| crystal | space group | theory | result | experiment |
|---|---|---|---|---|
| Ca9Hg11O20 | P-1 | r2SCAN0 | computed direct band gap 4.75 eV; density ρ 6.63 g/cm³ | - |
| Ga2O2NCl5 | P-1, #2 | HSE | computed direct band gap 2.93 eV | - |
| ordered CsBa0.25Sr0.75AsO3 | R3, #146 | r²SCAN | computed direct band gap 4.24 eV | - |
| C14H24 | C2/m | HSE06+D3 | computed direct band gap 3.90 eV; density ρ 0.94 g/cm³; E_hull (compound itself excluded from the hull) 97 meV atom⁻¹ | - |
| BiIrTe | P213, #198 | HSE | computed direct band gap 1.25 eV | - |
| ordered Na1.5Li0.5CdGeSe4 | P-4, #81 | HSE | computed direct band gap 2.61 eV; computed band gap with SOC 2.55 eV | - |
| GaSiTe | R-3m, #166 | HSE | computed direct band gap 1.62 eV; computed band gap with SOC 1.08 eV | - |
| HfW2O8 | C2/c, #15 | r2SCANh | computed direct band gap 4.61 eV; computed band gap with SOC 4.49 eV; density ρ 7.84 g/cm³; E_hull (compound itself excluded from the hull) 25 meV atom⁻¹ | - |
| BeP2 | P21, #4 | HSE | computed direct band gap 1.98 eV; density ρ 2.44 g/cm³; E_hull (compound itself excluded from the hull) 50 meV atom⁻¹ | BeP2 (phase not stated): density = 2.49 g/cm³ |
| Ga2GeO5 | P2/m, #10 | HSE | computed direct band gap 4.06 eV | - |
| LiInSi | F-43m, #216 | HSE | computed direct band gap 1.26 eV | - |
| Cs2SrCdBiAs | Pmc21, #26 | PBE0 | computed direct band gap 1.23 eV; density ρ 5.63 g/cm³; E_hull (compound itself excluded from the hull) 98 meV atom⁻¹ | - |